Simulation summary

r²SCAN+SOC gives ScZr3Ru4 (space group #166) (remark: doubtful: it includes the strain energy of another functional's geometry) a formation energy of -0.75 eV/atom. mTASK predicts that CoPt3(110) surface (space group #123) (7.7 Å film) (remark: doubtful) has a density of states within about 0.2 eV of the Fermi level of 0.811 states/eV per atom. B3LYP gives lithium incorporated on the beryllium sublattice in Rb3NaBe2F8 (space group #164) (12.5% Li) a computed widest gap near the Fermi level of 6.171 eV, a computed gap between filled and empty levels of 2.478 eV, a net spin moment of the cell of 1 μB and a largest spin moment on one atom of 0.586 μB. LDA gives Ag3GaAl2 (space group #59) a density of states within about 0.4 eV of the Fermi level of 0.244 states/eV per atom. r2SCAN gives Ti4WN5 (space group #69) a lattice constant c of 21.26 Å, a density of 7.653 g/cm³, a mean distance to the nearest neighbour of 2.113 Å and a mean distance from W to its 6 nearest neighbours of 2.141 Å. PBEsol gives Ba2NiPd3P8 (space group #115) a volume of 18.8 Å³/atom. HSE06 predicts that PtAg2(100) surface (space group #10) (13.9 Å film) (remark: doubtful: it includes the strain energy of another functional's geometry) has a surface energy of 0.95 J/m2. r2SCAN gives Y7TaIr6Au2 (space group #107) (close pair) a lattice constant a of 6.856 Å, a lattice constant c of 27.72 Å and a shortest distance between the two Ta atoms of 3.266 Å. PBEsol predicts that Zn8AgSe9 (space group #8) (middle pair) (remark: doubtful) has an interaction energy of the pair (negative for attraction) of -0.047 eV. r2SCAN predicts that Sc4FeCo3(100) surface (space group #139) (8.7 Å film) has a work function of 4.02 eV. optPBE-vdW predicts that HfZn2Ga2 (space group Cmcm) has a density of states within about 0.2 eV of the Fermi level of 0.329 states/eV per atom. optB88-vdW gives bismuth incorporated on the tin sublattice (5-fold site) in SrRh2Sn2 (space group #67) (1 in 12) (remark: doubtful: it includes the strain energy of another functional's geometry) a substitution energy of 0.66 eV. HSEsol predicts that Ca4Zn2N2BiSb (space group #6) has a computed band gap of 0.58 eV. HSE06 gives Rh2CoSe6 (space group #12) (remark: doubtful: it includes the strain energy of another functional's geometry) a formation energy of -0.47 eV/atom. LDA gives Ge3C2(110) surface (space group #44) (8.1 Å film) an ionization energy of 4.81 eV. MS-PBEl predicts that neutral interstitial titanium in MgHfTi2O7 (space group #5) (33-atom cell, from the pure elements) (remark: doubtful: it includes the strain energy of another functional's geometry) has a formation energy of 1.58 eV.